First-principles data

## Ag2HgGeO4 (Fmm2)
r2SCAN meta-GGA results
field gradient Vzz (Hg): -29.7 ×10²¹ V/m²
field gradient's asymmetry (Hg): 0.51
quadrupole coupling size (Hg): 278 MHz
highest NQR line (Hg): 145 MHz

## SrAuSn2 (Cmcm)
r2SCAN meta-GGA results
field gradient Vzz (Au): -6.66 ×10²¹ V/m²
field gradient's asymmetry (Au): 0.04

## Mn2PdPt5 (Pbam)
r2SCAN meta-GGA results
field gradient Vzz (Pd): -1.12 ×10²¹ V/m²

## CaZrNbIr2 (I-4m2)
r2SCAN meta-GGA results
field gradient Vzz (Ir): -24.3 ×10²¹ V/m²
field gradient's asymmetry (Ir): 0.33
quadrupole coupling size (Ir): 480 MHz
highest NQR line (Ir): 244 MHz

## ThAuSi (P-6m2)
r2SCAN meta-GGA results
field gradient Vzz (Au): 11.7 ×10²¹ V/m²
field gradient's asymmetry (Au): 0.00

## BaMg4Au4 (P4_2/nmc)
r2SCAN meta-GGA results
field gradient Vzz (Au): -18.4 ×10²¹ V/m²
field gradient's asymmetry (Au): 0.67
quadrupole coupling size (Au): 244 MHz
highest NQR line (Au): 131 MHz

## HgAl2Se3 (C2/m)
r²SCAN+rVV10 results
field gradient Vzz (Hg): 7.37 ×10²¹ V/m²
field gradient's asymmetry (Hg): 0.85
quadrupole coupling size (Hg): 68.9 MHz
highest NQR line (Hg): 38.4 MHz

## Mg8Pd2Au (Immm)
r2SCAN meta-GGA results
field gradient Vzz (Au): 12.0 ×10²¹ V/m²
field gradient's asymmetry (Au): 0.80
quadrupole coupling size (Au): 158 MHz
highest NQR line (Au): 87.0 MHz

## BaSrAuI (R3m)
r²SCAN+rVV10 results
field gradient Vzz (Au): 7.22 ×10²¹ V/m²
field gradient's asymmetry (Au): 0.00
quadrupole coupling size (Au): 95.6 MHz
highest NQR line (Au): 47.8 MHz

## LaPdAuZn (R3m)
r2SCAN meta-GGA results
field gradient Vzz (Au): 20.9 ×10²¹ V/m²
field gradient's asymmetry (Au): 0.00
quadrupole coupling size (Au): 276 MHz
highest NQR line (Au): 138 MHz

## WRh4Pt4 (I4/mmm)
r2SCAN meta-GGA results
field gradient Vzz (W): -2.82 ×10²¹ V/m²
field gradient Vzz (Rh): -0.66 ×10²¹ V/m²
field gradient's asymmetry (Rh): 0.45
field gradient Vzz (Pt): -3.32 ×10²¹ V/m²
field gradient's asymmetry (Pt): 0.25

## Cs2Cu2AuI6 (C2/m)
r²SCAN+rVV10 results
field gradient Vzz (Au): 32.5 ×10²¹ V/m²
field gradient's asymmetry (Au): 0.00
quadrupole coupling size (Au): 430 MHz
highest NQR line (Au): 215 MHz